{"formula": "rhombohedral CrTiN₂", "sg": "R3̄m", "case": "double counting: following, bands: r2scan, kelvin: 600, wavelength: 5000", "xc": "r2SCAN+DMFT at 600 K with no U on the anions", "paramagnetic gap from the DMFT optics calculation [eV]": 0.0, "DMFT reflectance at 5000 nm [%]": 79, "optical absorption coefficient α at λ = 5000 nm (DMFT) [per μm]": 21.3, "DMFT optical spectral weight below 0.5 eV relative to band theory [%]": 46, "solar-weighted absorptance of a smooth, flat surface from dynamical mean-field theory [%]": 49, "visible light transmittance of a 10 nm metal film (DMFT) [%]": 36}
{"formula": "orthorhombic TbRe₄Ge₂", "sg": "Cmmm", "case": "(010) facet", "xc": "r2SCAN", "surface energy γ [J m-2]": 1.4}
{"formula": "LiFeF4", "sg": "P21/c", "xc": "r2SCAN+U", "mean atomic volume [Å³ per atom]": 11}
{"formula": "orthorhombic hafnium digermanide", "sg": "Fddd", "case": "(001) facet", "xc": "r2SCAN", "surface energy γ [J m-2]": 1.7}